First-principles data

Al grain-boundary diffusion in the (10-11)[1-210] symmetric tilt GB of HCP Ru
functional: PBEsol
remark: the same calculation in r2SCAN missed its lab check
E$_m$ of the substitutional Al–Ru vacancy pair along [1-210]: 1.98 eV
E$_m$ of the substitutional Al–Ru vacancy pair along [10-1-2]: 2.63 eV